[HSE06+D3(BJ)] Hf2S4TaTe2 [#156], substitutional Se on the Te site (Se_Te) (next to 3 Ta), substituted fraction x = 1/8: substitutional energy = -0.65 eV
[HSE06 hybrid DFT] Al7NiRu6 [#148], substitutional Hg on the Al site (Hg_Al) (next to 2 Ni and 6 Ru), substituted fraction x = 1/14 (remark: doubtful: it includes the strain energy of another functional's geometry): substitutional energy = 3.57 eV
[vdW-DF2] 15R-SZn, substitutional Au on the Zn site (Au_Zn) (site 4 of 5), substituted fraction x = 1/15 (remark: doubtful: it includes the strain energy of another functional's geometry): substitutional energy = 3.12 eV
[r2SCAN meta-GGA] L12 Pt3In [Pm-3m], Mo substituting for In, 1 in 8: substitutional energy = 0.06 eV
[PET-OMat-S (machine-learned potential)] Mg3Rh2Y3Zn [#157], substitutional Hf on the Y site (Hf_Y), substituted fraction x = 1/9: substitutional energy = 0.52 eV
[PET-OMat-S (machine-learned potential)] CuLa3S7Si [#173], substitutional Bi on the Si site (Bi_Si), substituted fraction x = 1/4: substitutional energy = 3.03 eV
[DFT (PBEsol)] CuAl2-type AgIn2, substitutional W on the Ag site (W_Ag), substituted fraction x = 1/8: substitutional energy = 2.30 eV
[PET-OMat-S (machine-learned potential)] Ag2AuCa4 [#166], substitutional Cd on the Ag site (Cd_Ag), substituted fraction x = 1/8: substitutional energy = 0.12 eV
[BLYP] Cd2Te3Zn [#9], substitutional S on the Te site (S_Te) (site 2 of 3), substituted fraction x = 1/18 (remark: doubtful: it includes the strain energy of another functional's geometry): substitutional energy = -0.32 eV
[SevenNet-0 (machine-learned potential)] Hg2ZnSTe2 [Cm], Cl substituting for Te (site 2 of 4), 1 in 12: substitutional energy = -1.21 eV
[PET-OMAD-S (machine-learned potential)] corundum-type Ti2O3 [R-3c], Sc substituting for Ti, 1 in 16: substitutional energy = -1.19 eV
[r2SCAN meta-GGA] La2PtNi3As4 [C222], Co substituting for Ni (5-fold site), 1 in 9: substitutional energy = 0.32 eV
[HSE06 hybrid DFT] La2Ag3InAl4 [P-4m2], Li substituting for Ag (5-fold site), 1 in 12: substitutional energy = 0.67 eV
[HSE06 hybrid DFT] CdZnO2 [Cm], In substituting for Cd (site 4 of 4), 1 in 8: substitutional energy = -0.52 eV
[DFT (PBEsol)] Ti3Mn2 [P4/mmm], Ni substituting for Mn (site 1 of 2), 1 in 16: substitutional energy = -0.71 eV
[r2SCAN meta-GGA] Ca4Ni [#166], substitutional Zn on the Ni site (Zn_Ni), substituted fraction x = 1/7: substitutional energy = -0.09 eV
[r2SCAN+D3(BJ)] Ir3O12Sr5 [#189], substitutional Pt on the Ir site (Pt_Ir), substituted fraction x = 1/6: substitutional energy = 0.72 eV
[r2SCAN meta-GGA] chalcopyrite CdP2Sn [#122], substitutional Re on the Cd site (Re_Cd), substituted fraction x = 1/10 (remark: doubtful): substitutional energy = 1.94 eV
[HSE06 hybrid DFT] HfN6Ti4Zr [#156], substitutional F on the N site (F_N) (site 2 of 6), substituted fraction x = 1/24: substitutional energy = 0.60 eV
[r2SCAN+rVV10] tilasite (AsCaFMgO4), substitutional Na on the Ca site (Na_Ca), substituted fraction x = 1/4 (remark: doubtful: it includes the strain energy of another functional's geometry): substitutional energy = 5.96 eV
[r2SCAN meta-GGA] Y3ZrRh4 [P4/mmm], Hf substituting for Y (14-fold site), 1 in 12: substitutional energy = 0.12 eV
[BLYP] inverse spinel Co2O4Ti [#74], substitutional Ta on the Ti site (Ta_Ti), substituted fraction x = 1/4 (remark: not the ground state; doubtful: it includes the strain energy of another functional's geometry): substitutional energy = 0.75 eV
[r2SCAN meta-GGA] Au3TiZn2 [#123], substitutional Mg on the Zn site (Mg_Zn), substituted fraction x = 1/8: substitutional energy = -0.70 eV
[DFT (PBEsol)] cinnabar-type CdTe, substitutional Bi on the Cd site (Bi_Cd), substituted fraction x = 1/12 (remark: doubtful): substitutional energy = 0.80 eV